First-principles data

r²SCAN+U fit to orders, Monte Carlo predicts that VMoO3 [R3c] (transition: Néel) has a Néel temperature from energy mapping of 379 K.
r²SCAN fit to orders, Monte Carlo predicts that Mg3IrO6 [Ia-3] (transition: Néel) has a Néel temperature from energy mapping of 196 K.
r²SCAN fit to orders, Monte Carlo gives Pb2ScOsO6 [C2/m] (transition: Néel) a Néel temperature from energy mapping of 99 K.